At the PBEsol level, Si: silicon with 1 B added and 3 Si removed, in charge state −2, structure 019d5e shows an energy change from the start of 0.02 eV.
At the PBEsol level, HfO2: monoclinic HfO2 with 2 Ti and 2 H added, and 2 Hf removed, structure 987b65 shows an energy change from the start of -1.27 eV.